Calculated properties

Crystal & Space group & Case & Method & Remark & Relative enthalpy (rocksalt structure taken as zero) [meV per atom] \\
\hline
SnS & P63/mmc & at 1.5 GPa & DFT-HSE06 & doubtful: it includes the strain energy of another functional's geometry & 92.15 \\